Simulation summary

compound, case, functional, work function φ [eV]
Th6Mn23-type Fe23Zr6, "(111) surface, 3 Fe termination above Fe", r2SCAN, 3.92